First-principles data

We ran HSE06 ΔSCF on r2SCAN geometries on a Zn atom (with a share of the trapped electrons; neighbours O at 1.99, 2.00 and 2.18 Å; nearest metal Ga at 2.51 Å; 1.81 Å from the defect) at an O vacancy (charge 0; the missing O was bonded to 1 In, 1 Ga and 2 Zn; nearest metals Ga at 1.7 Å, Zn at 1.8 Å, Zn at 2.3 Å, In at 2.4 Å and Zn at 3.2 Å) in amorphous InGaZnO4 (remark: not checked against measurements; a learned potential made the glass) and found that its Zn 2p core-level binding energy shift relative to the Zn average in the defect-free film is -0.30 eV.